Mg4Au (space group I4/m) by r2SCAN (remark: elastically unstable) → single-crystal elastic constant C16 20.6 GPa